{"compound": "4H-SiC", "system": "Ru_i defect, in its lowest form at each charge", "method": "HSE06", "remark": "not checked against measurements", "lowest principal value of the elastic dipole (positive if it expands the crystal) (charge +2, Fermi level at the valence band top) [eV]": 5.6, "middle principal value of the elastic dipole (positive if it expands the crystal) (charge +2, Fermi level at the valence band top) [eV]": 21.0, "highest principal value of the elastic dipole (positive if it expands the crystal) (charge +2, Fermi level at the valence band top) [eV]": 21.0}
{"compound": "wurtzite GaN", "space_group": "P63mc", "system": "Ag on Ga's site, in its lowest form at each charge", "method": "HSE06", "remark": "not checked against measurements", "lowest principal value of the elastic dipole (positive if it expands the crystal) (charge -1, Fermi level at the valence band top) [eV]": 7.8, "middle principal value of the elastic dipole (positive if it expands the crystal) (charge -1, Fermi level at the valence band top) [eV]": 11.0, "highest principal value of the elastic dipole (positive if it expands the crystal) (charge -1, Fermi level at the valence band top) [eV]": 11.0}
{"compound": "monoclinic HfO2", "system": "Li_Hf defect, in its lowest form at each charge", "method": "HSE06", "remark": "not checked against measurements", "lowest principal value of the elastic dipole (positive if it expands the crystal) (charge -1, Fermi level at the valence band top) [eV]": -6.4, "middle principal value of the elastic dipole (positive if it expands the crystal) (charge -1, Fermi level at the valence band top) [eV]": -1.4, "highest principal value of the elastic dipole (positive if it expands the crystal) (charge -1, Fermi level at the valence band top) [eV]": 9.5}
{"compound": "cubic Y2O3", "system": "H_i–H_i pair, in its lowest form at each charge", "method": "HSE06", "remark": "not checked against measurements", "lowest principal value of the elastic dipole (positive if it expands the crystal) (charge 0) [eV]": 3.1, "middle principal value of the elastic dipole (positive if it expands the crystal) (charge 0) [eV]": 4.3, "highest principal value of the elastic dipole (positive if it expands the crystal) (charge 0) [eV]": 7.5}
{"compound": "ordered Hf0.5Zr0.5O2", "space_group": "#7", "system": "La_Hf defect, an ordered alloy, in its lowest form at each charge", "method": "HSE06", "remark": "not checked against measurements", "lowest principal value of the elastic dipole (positive if it expands the crystal) (charge -1, Fermi level at the valence band top) [eV]": 15.1, "middle principal value of the elastic dipole (positive if it expands the crystal) (charge -1, Fermi level at the valence band top) [eV]": 19.1, "highest principal value of the elastic dipole (positive if it expands the crystal) (charge -1, Fermi level at the valence band top) [eV]": 25.2}
{"compound": "alpha-Al2O3", "space_group": "R-3c", "system": "interstitial Si, in the lowest form on its migration path", "method": "HSE06", "remark": "not checked against measurements", "lowest principal value of the elastic dipole (positive if it expands the crystal) (charge 0) [eV]": 39.5, "middle principal value of the elastic dipole (positive if it expands the crystal) (charge 0) [eV]": 39.5, "highest principal value of the elastic dipole (positive if it expands the crystal) (charge 0) [eV]": 54.4}
{"compound": "zinc-blende GaP", "space_group": "F-43m", "system": "N on P's site next to O on P's site, in its lowest form at each charge", "method": "DD-r²SCAN", "remark": "not checked against measurements", "lowest principal value of the elastic dipole (positive if it expands the crystal) (charge -1, Fermi level at the valence band top) [eV]": -27.7, "middle principal value of the elastic dipole (positive if it expands the crystal) (charge -1, Fermi level at the valence band top) [eV]": -22.8, "highest principal value of the elastic dipole (positive if it expands the crystal) (charge -1, Fermi level at the valence band top) [eV]": -9.4}
{"compound": "cubic BAs", "space_group": "F-43m", "system": "C on As's site next to interstitial H, in its lowest form at each charge", "method": "HSE06", "remark": "not checked against measurements", "lowest principal value of the elastic dipole (positive if it expands the crystal) (charge -1, Fermi level at the valence band top) [eV]": -13.9, "middle principal value of the elastic dipole (positive if it expands the crystal) (charge -1, Fermi level at the valence band top) [eV]": -13.9, "highest principal value of the elastic dipole (positive if it expands the crystal) (charge -1, Fermi level at the valence band top) [eV]": 8.3}
{"compound": "delta-TiN", "system": "B_i defect, in the lowest form on its migration path", "method": "PBEsol", "remark": "a rival form or path lies close; not checked against measurements", "lowest principal value of the elastic dipole (positive if it expands the crystal) [eV]": 11.4, "middle principal value of the elastic dipole (positive if it expands the crystal) [eV]": 11.4, "highest principal value of the elastic dipole (positive if it expands the crystal) [eV]": 24.6}
{"compound": "HfSiO4", "space_group": "I41/amd", "system": "Sn on Hf's site, in its lowest form at each charge", "method": "DD-r²SCAN", "remark": "the supercell may bias an open shell's anisotropy; not checked against measurements", "lowest principal value of the elastic dipole (positive if it expands the crystal) (charge +1, Fermi level at the valence band top) [eV]": -3.5, "middle principal value of the elastic dipole (positive if it expands the crystal) (charge +1, Fermi level at the valence band top) [eV]": -1.0, "highest principal value of the elastic dipole (positive if it expands the crystal) (charge +1, Fermi level at the valence band top) [eV]": 4.7}
{"compound": "diamond cubic Si", "space_group": "#227", "system": "In_Si–V_Si pair, in its lowest form at each charge", "method": "r2SCAN", "lowest principal value of the elastic dipole (positive if it expands the crystal) (charge 0) [eV]": -16.5, "middle principal value of the elastic dipole (positive if it expands the crystal) (charge 0) [eV]": -5.0, "highest principal value of the elastic dipole (positive if it expands the crystal) (charge 0) [eV]": 0.7}
{"compound": "beta-Si3N4", "system": "As_N defect, in its lowest form at each charge", "method": "HSE06", "remark": "not checked against measurements", "lowest principal value of the elastic dipole (positive if it expands the crystal) (charge 0) [eV]": 6.5, "middle principal value of the elastic dipole (positive if it expands the crystal) (charge 0) [eV]": 22.8, "highest principal value of the elastic dipole (positive if it expands the crystal) (charge 0) [eV]": 31.1}
{"compound": "theta-CuAl2", "space_group": "I4/mcm", "system": "Al on Cu's site", "method": "RPBE", "remark": "not checked against measurements", "lowest principal value of the elastic dipole (positive if it expands the crystal) [eV]": 4.1, "middle principal value of the elastic dipole (positive if it expands the crystal) [eV]": 4.1, "highest principal value of the elastic dipole (positive if it expands the crystal) [eV]": 4.9}
{"compound": "wurtzite AlN", "system": "Zn_Al defect, in its lowest form at each charge", "method": "DD-r²SCAN", "remark": "not checked against measurements", "lowest principal value of the elastic dipole (positive if it expands the crystal) (charge +1, Fermi level at the valence band top) [eV]": 1.2, "middle principal value of the elastic dipole (positive if it expands the crystal) (charge +1, Fermi level at the valence band top) [eV]": 7.2, "highest principal value of the elastic dipole (positive if it expands the crystal) (charge +1, Fermi level at the valence band top) [eV]": 10.8}
{"compound": "β-Ga2O3", "space_group": "C2/m", "system": "interstitial Fe, in the lowest form on its migration path", "method": "r2SCAN", "remark": "a rival form or path lies close; the supercell may bias an open shell's anisotropy; not checked against measurements", "lowest principal value of the elastic dipole (positive if it expands the crystal) (charge +2, Fermi level at the valence band top) [eV]": 12.3, "middle principal value of the elastic dipole (positive if it expands the crystal) (charge +2, Fermi level at the valence band top) [eV]": 19.0, "highest principal value of the elastic dipole (positive if it expands the crystal) (charge +2, Fermi level at the valence band top) [eV]": 23.0}
{"compound": "anatase TiO2", "space_group": "I41/amd", "system": "interstitial Cu, in the lowest form on its migration path", "method": "HSE06", "remark": "the supercell may bias an open shell's anisotropy; not checked against measurements", "lowest principal value of the elastic dipole (positive if it expands the crystal) (charge +2, Fermi level at the valence band top) [eV]": 7.4, "middle principal value of the elastic dipole (positive if it expands the crystal) (charge +2, Fermi level at the valence band top) [eV]": 12.9, "highest principal value of the elastic dipole (positive if it expands the crystal) (charge +2, Fermi level at the valence band top) [eV]": 12.9}
{"compound": "MgO", "space_group": "Fm-3m", "system": "Cd on Mg's site, in its lowest form at each charge", "method": "r2SCAN", "remark": "the supercell may bias an open shell's anisotropy; not checked against measurements", "lowest principal value of the elastic dipole (positive if it expands the crystal) (charge +1, Fermi level at the valence band top) [eV]": 8.1, "middle principal value of the elastic dipole (positive if it expands the crystal) (charge +1, Fermi level at the valence band top) [eV]": 8.1, "highest principal value of the elastic dipole (positive if it expands the crystal) (charge +1, Fermi level at the valence band top) [eV]": 11.0}
{"compound": "α-Ti", "system": "V_Ti defect", "method": "r2SCAN", "remark": "the same calculation in PBEsol missed its lab check", "lowest principal value of the elastic dipole (positive if it expands the crystal) [eV]": -6.5, "middle principal value of the elastic dipole (positive if it expands the crystal) [eV]": -4.0, "highest principal value of the elastic dipole (positive if it expands the crystal) [eV]": -4.0}
{"compound": "zinc-blende InP", "space_group": "#216", "system": "P_In defect, in its lowest form at each charge", "method": "HSE06", "lowest principal value of the elastic dipole (positive if it expands the crystal) (charge +1, Fermi level at the valence band top) [eV]": -7.0, "middle principal value of the elastic dipole (positive if it expands the crystal) (charge +1, Fermi level at the valence band top) [eV]": -7.0, "highest principal value of the elastic dipole (positive if it expands the crystal) (charge +1, Fermi level at the valence band top) [eV]": 1.1}
{"compound": "hexagonal La2O3", "space_group": "#164", "system": "Sb_i defect, in the lowest form on its migration path", "method": "r2SCAN", "remark": "not checked against measurements", "lowest principal value of the elastic dipole (positive if it expands the crystal) (charge -1, Fermi level at the valence band top) [eV]": 21.2, "middle principal value of the elastic dipole (positive if it expands the crystal) (charge -1, Fermi level at the valence band top) [eV]": 26.2, "highest principal value of the elastic dipole (positive if it expands the crystal) (charge -1, Fermi level at the valence band top) [eV]": 48.2}
{"compound": "bixbyite In2O3", "space_group": "#206", "system": "La_In–V_In pair, in the lowest form on its migration path", "method": "HSE06", "remark": "a rival form or path lies close; not checked against measurements", "lowest principal value of the elastic dipole (positive if it expands the crystal) (charge -3, Fermi level at the valence band top) [eV]": 16.9, "middle principal value of the elastic dipole (positive if it expands the crystal) (charge -3, Fermi level at the valence band top) [eV]": 24.5, "highest principal value of the elastic dipole (positive if it expands the crystal) (charge -3, Fermi level at the valence band top) [eV]": 26.4}
{"compound": "CuAu-type In0.5Ga0.5As", "system": "V_In defect, an ordered alloy, in its lowest form at each charge", "method": "DD-r²SCAN", "remark": "not checked against measurements", "lowest principal value of the elastic dipole (positive if it expands the crystal) (charge 0) [eV]": -10.3, "middle principal value of the elastic dipole (positive if it expands the crystal) (charge 0) [eV]": -9.8, "highest principal value of the elastic dipole (positive if it expands the crystal) (charge 0) [eV]": -3.7}
{"compound": "low quartz (SiO2)", "system": "N_O–F_i pair, in its lowest form at each charge", "method": "DD-r²SCAN", "remark": "the supercell may bias an open shell's anisotropy; not checked against measurements", "lowest principal value of the elastic dipole (positive if it expands the crystal) (charge +1, Fermi level at the valence band top) [eV]": -0.1, "middle principal value of the elastic dipole (positive if it expands the crystal) (charge +1, Fermi level at the valence band top) [eV]": 2.3, "highest principal value of the elastic dipole (positive if it expands the crystal) (charge +1, Fermi level at the valence band top) [eV]": 3.5}
{"compound": "zinc-blende GaAs", "space_group": "#216", "system": "Si_Ga–V_Ga pair, in the lowest form on its migration path", "method": "r2SCAN", "remark": "this method missed its lab check", "lowest principal value of the elastic dipole (positive if it expands the crystal) (charge -2, Fermi level at the valence band top) [eV]": -8.9, "middle principal value of the elastic dipole (positive if it expands the crystal) (charge -2, Fermi level at the valence band top) [eV]": -8.5, "highest principal value of the elastic dipole (positive if it expands the crystal) (charge -2, Fermi level at the valence band top) [eV]": -7.3}
{"compound": "Ge-I", "system": "Ru_Ge defect, in its lowest form at each charge", "method": "DD-r²SCAN", "lowest principal value of the elastic dipole (positive if it expands the crystal) (charge -1, Fermi level at the valence band top) [eV]": -3.6, "middle principal value of the elastic dipole (positive if it expands the crystal) (charge -1, Fermi level at the valence band top) [eV]": -3.0, "highest principal value of the elastic dipole (positive if it expands the crystal) (charge -1, Fermi level at the valence band top) [eV]": 3.4}
{"compound": "diamond (C)", "system": "Br_i defect, in the lowest form on its migration path", "method": "r2SCAN", "remark": "this method missed its lab check", "lowest principal value of the elastic dipole (positive if it expands the crystal) (charge +1, Fermi level at the valence band top) [eV]": 46.3, "middle principal value of the elastic dipole (positive if it expands the crystal) (charge +1, Fermi level at the valence band top) [eV]": 50.3, "highest principal value of the elastic dipole (positive if it expands the crystal) (charge +1, Fermi level at the valence band top) [eV]": 101.9}
{"compound": "zircon-type ZrSiO4", "system": "V_Zr–H_i pair, in its lowest form at each charge", "method": "HSE06", "remark": "not checked against measurements", "lowest principal value of the elastic dipole (positive if it expands the crystal) (charge -1, Fermi level at the valence band top) [eV]": -0.5, "middle principal value of the elastic dipole (positive if it expands the crystal) (charge -1, Fermi level at the valence band top) [eV]": 10.6, "highest principal value of the elastic dipole (positive if it expands the crystal) (charge -1, Fermi level at the valence band top) [eV]": 15.0}
{"compound": "InGaZnO4", "space_group": "P2/m", "system": "Zn on Ga's site, with its cations ordered, in its lowest form at each charge", "method": "DD-r²SCAN", "remark": "not checked against measurements", "lowest principal value of the elastic dipole (positive if it expands the crystal) (charge -1, Fermi level at the valence band top) [eV]": -0.3, "middle principal value of the elastic dipole (positive if it expands the crystal) (charge -1, Fermi level at the valence band top) [eV]": 3.2, "highest principal value of the elastic dipole (positive if it expands the crystal) (charge -1, Fermi level at the valence band top) [eV]": 5.8}
{"compound": "wurtzite ZnO", "space_group": "#186", "system": "Ti_Zn–V_Zn pair, in the lowest form on its migration path", "method": "HSE06", "remark": "a rival form or path lies close; not checked against measurements", "lowest principal value of the elastic dipole (positive if it expands the crystal) (charge 0) [eV]": 2.1, "middle principal value of the elastic dipole (positive if it expands the crystal) (charge 0) [eV]": 4.2, "highest principal value of the elastic dipole (positive if it expands the crystal) (charge 0) [eV]": 4.8}
{"compound": "CaF2-type NiSi2", "system": "Ge_Si–V_Si pair, in the lowest form on its migration path", "method": "r2SCAN", "remark": "not checked against measurements", "lowest principal value of the elastic dipole (positive if it expands the crystal) [eV]": -8.9, "middle principal value of the elastic dipole (positive if it expands the crystal) [eV]": -8.4, "highest principal value of the elastic dipole (positive if it expands the crystal) [eV]": -6.6}
{"compound": "hcp Co", "system": "Be_Co defect", "method": "RPBE", "remark": "this method missed its lab check", "lowest principal value of the elastic dipole (positive if it expands the crystal) [eV]": -3.9, "middle principal value of the elastic dipole (positive if it expands the crystal) [eV]": -3.9, "highest principal value of the elastic dipole (positive if it expands the crystal) [eV]": -3.3}
{"compound": "rutile SnO2", "space_group": "P42/mnm", "system": "In on Sn's site, in its lowest form at each charge", "method": "r2SCAN", "remark": "not checked against measurements", "lowest principal value of the elastic dipole (positive if it expands the crystal) (charge -1, Fermi level at the valence band top) [eV]": 3.9, "middle principal value of the elastic dipole (positive if it expands the crystal) (charge -1, Fermi level at the valence band top) [eV]": 6.7, "highest principal value of the elastic dipole (positive if it expands the crystal) (charge -1, Fermi level at the valence band top) [eV]": 7.9}